Calculated properties

reaction Ir(MeCp)(cod)* → Ir(cyclo[CCH2CH2CHCHCH2CH2CH])(MeCp)* + H* on Ir(211) precovered with 7.7 CO per nm², 1.82 nm² cell, cod: 1,5-cyclooctadiene by RPBE//rev-vdW-DF2 (remark: the reactant is unbound in this method, so this means little) => intrinsic activation energy of the surface step, from the adsorbed reactant 3.63 eV